Computed values

monoclinic S2SeTeZn4 (Pm, no. 6) was studied in DFT-LDA, where its average electron effective mass equals 0.13 m0.